Rb₂Ni₂CoS₄ in #69 | DFT-r2SCAN | depth of the other spin channel's band edge below the valence band maximum 0.54 eV | spin splitting between the conduction band edges 0.11 eV
Zn₂RhF₈ in #12 | DFT-r2SCAN | depth of the other spin channel's band edge below the valence band maximum 0.27 eV | spin splitting between the conduction band edges 1.86 eV
CaFeV(P₂O₇)₂ in #1 | r2SCAN+U | depth of the other spin channel's band edge below the valence band maximum 1.62 eV | spin splitting between the conduction band edges 1.72 eV
(NH₄)₂V₃O₈ in #100 | r2SCAN+U+rVV10 | depth of the other spin channel's band edge below the valence band maximum 2.12 eV | spin splitting between the conduction band edges 0.04 eV
Tl₃UI₇ in #1 | r2SCAN+U | depth of the other spin channel's band edge below the valence band maximum 0.01 eV | spin splitting between the conduction band edges 1.20 eV
RbMgCrCl₆ in #149 | r2SCAN+U+rVV10 | depth of the other spin channel's band edge below the valence band maximum 0.36 eV | spin splitting between the conduction band edges 1.29 eV
CdAmTiSbO7 in Imma | DFT-r2SCAN | depth of the other spin channel's band edge below the valence band maximum 2.59 eV | spin splitting between the conduction band edges 0.27 eV
SrCaCrF7 in Pnma | r2SCAN+U | depth of the other spin channel's band edge below the valence band maximum 2.04 eV | spin splitting between the conduction band edges 0.86 eV
NiB₂S₄O₁₆ in #15 | r2SCAN+U | depth of the other spin channel's band edge below the valence band maximum 0.04 eV | spin splitting between the conduction band edges 2.49 eV
TlBiMn2O6 in R3 | r2SCAN+U | depth of the other spin channel's band edge below the valence band maximum 1.15 eV | spin splitting between the conduction band edges 0.03 eV
NaUF₅ in #14 | r2SCAN+U | depth of the other spin channel's band edge below the valence band maximum 3.87 eV | spin splitting between the conduction band edges 0.59 eV
La2Mn3Sb3O14 in C2/m | r2SCAN+U | depth of the other spin channel's band edge below the valence band maximum 0.51 eV | spin splitting between the conduction band edges 0.52 eV